Calculations on a neutral Sn vacancy (next to 1 As, 2 S and 3 Te) in Sn4AsTe2S (P2/m) (32-atom cell) with r2SCAN+rVV10 yield a density of states within about 0.4 eV of the Fermi level of 0.404 states/eV per atom.
Calculations on LiTiPtGa (P4/nmm) with HSE06 yield a density of states within about 0.4 eV of the Fermi level of 0.304 states/eV per atom.
With MS1, we obtain for Ta3Ni2 (I4/mmm) a density of states within about 0.4 eV of the Fermi level of 0.774 states/eV per atom.
Calculations on Sc substituting for Zr (site 1 of 3) in Zr5P2Se4 (C2/m) (1 in 15) with r2SCAN+D3(BJ) yield a density of states within about 0.4 eV of the Fermi level of 0.384 states/eV per atom.
Calculations on In2GaP3 (C2/m) with PBEsol yield a density of states within about 0.4 eV of the Fermi level of 0.474 states/eV per atom.
With N12, we obtain for a ruthenium atom occupying an iron lattice site in FeCo3 (P-3m1, no. 164) (12.5% Ru substitution) a density of states within about 0.4 eV of the Fermi level of 1.288 states/eV per atom, a spin polarisation near the Fermi level of -18.66 %, a net spin moment of the cell of 31.98 μB and a largest spin moment on one atom of 1.522 μB.
Calculations on HfTiCrSi2 (Cmmm) with SG4 yield a density of states within about 0.4 eV of the Fermi level of 0.583 states/eV per atom.
With PBEsol, we obtain for substitutional rhenium in fcc Ir (Fm-3m, no. 225) (1.85% Re substitution) a density of states within about 0.4 eV of the Fermi level of 0.860 states/eV per atom.
With r2SCAN, we obtain for a niobium atom occupying a hafnium lattice site (site 1 of 2) in Hf2InTe4 (P2/m, no. 10) (1/8 substitution) a density of states within about 0.4 eV of the Fermi level of 0.349 states/eV per atom.
With PBEsol, we obtain for the neutral boron interstitial in Nb2GaN (P63/mmc, no. 194) (32 atoms per supercell) a density of states within about 0.4 eV of the Fermi level of 0.474 states/eV per atom.
Calculations on the neutral barium vacancy (4-fold site) in Ba5BiAs2 (I4/mcm, no. 140) (32 atoms per supercell) with vdW-DF-cx yield a density of states within about 0.4 eV of the Fermi level of 0.328 states/eV per atom.
Calculations on a lutetium atom occupying an yttrium lattice site in Mg2Y (I41/amd, no. 141) (1/8 substitution) with r2SCAN+SOC yield a density of states within about 0.4 eV of the Fermi level of 0.828 states/eV per atom.
Calculations on the neutral nitrogen vacancy in Zr3InN2 (P63/mmc, no. 194) (36 atoms per supercell) with r2SCAN+D3(BJ)-ATM yield a density of states within about 0.4 eV of the Fermi level of 0.460 states/eV per atom.
Calculations on Ni substituting for Au in HfAuAg (P4/nmm) (1 in 8) with PBEsol yield a density of states within about 0.4 eV of the Fermi level of 0.420 states/eV per atom.
Calculations on neutral antisite silver on the copper sublattice in AgCu2 (Fd-3m, no. 227) (48 atoms per supercell) with PBEsol yield a density of states within about 0.4 eV of the Fermi level of 0.294 states/eV per atom.
Calculations on Pt3Ni2Al (Cmmm, no. 65) with HSE06 yield a density of states within about 0.4 eV of the Fermi level of 0.253 states/eV per atom and a spin polarisation near the Fermi level of -21.98 %.
With HSE06, we obtain for a titanium atom occupying a zirconium lattice site in ZrTe (P-6m2, no. 187) (1/18 substitution) a density of states within about 0.4 eV of the Fermi level of 0.153 states/eV per atom.
Calculations on the neutral platinum vacancy (site 3 of 3) in La2Pt4AlSi3 (C222, no. 21) (30 atoms per supercell) with PBEsol yield a density of states within about 0.4 eV of the Fermi level of 0.575 states/eV per atom.
Calculations on neutral antisite nickel on the copper sublattice in NiCu2In (P4/mmm, no. 123) (32 atoms per supercell) with HSE03 yield a density of states within about 0.4 eV of the Fermi level of 0.359 states/eV per atom.
Calculations on NiSn2 (Fm-3m, no. 225) with HISS (remark: doubtful) yield a density of states within about 0.4 eV of the Fermi level of 0.258 states/eV per atom.
With r2SCAN, we obtain for the neutral gallium vacancy in La3Zn2Ga (Cmmm, no. 65) (24 atoms per supercell) a density of states within about 0.4 eV of the Fermi level of 0.943 states/eV per atom.
Calculations on As substituting for Te in PtTe (R-3m) (1 in 14) with optB88-vdW yield a density of states within about 0.4 eV of the Fermi level of 0.463 states/eV per atom.
Calculations on Zr5In3 (P63/mcm) with r2SCAN yield a density of states within about 0.4 eV of the Fermi level of 0.968 states/eV per atom.
With mBEEF, we obtain for a neutral O vacancy (next to 1 Ir) in Ba2IrO4 (I4/mmm) (35-atom cell) a density of states within about 0.4 eV of the Fermi level of 0.391 states/eV per atom.
Calculations on cubic perovskite CsEuF3 with r2SCAN yield a density of states within about 0.4 eV of the Fermi level of 1.491 states/eV per atom, a spin polarisation near the Fermi level of 98.94 % and a largest spin moment on one atom of 6.579 μB.
Calculations on MgScAu4Al2 (R-3m, no. 166) with r2SCAN yield a density of states within about 0.4 eV of the Fermi level of 0.357 states/eV per atom.
Calculations on a tungsten atom occupying a manganese lattice site in CrMnFeGa (F-43m, no. 216) (1/8 substitution) with optB86b-vdW yield a density of states within about 0.4 eV of the Fermi level of 1.033 states/eV per atom.
With r2SCAN+D3(BJ), we obtain for a phosphorus atom occupying a sulfur lattice site (site 3 of 4) in NbS2 (P-6m2, no. 187) (1/24 substitution) a density of states within about 0.4 eV of the Fermi level of 0.691 states/eV per atom.
Calculations on Ba5In2Sn (Fmmm, no. 69) with optPBE-vdW yield a density of states within about 0.4 eV of the Fermi level of 1.123 states/eV per atom.
Calculations on Mg12PdIn3 (P4/mmm) with PBEsol yield a density of states within about 0.4 eV of the Fermi level of 0.414 states/eV per atom.
Calculations on an indium atom occupying a titanium lattice site in TiS (P63/mmc, no. 194) (1/18 substitution) with LDA yield a density of states within about 0.4 eV of the Fermi level of 0.636 states/eV per atom.
With HSE12s, we obtain for a zinc atom occupying a gallium lattice site in Y5Ru2Ga (Fmmm, no. 69) (1/4 substitution) a density of states within about 0.4 eV of the Fermi level of 0.610 states/eV per atom.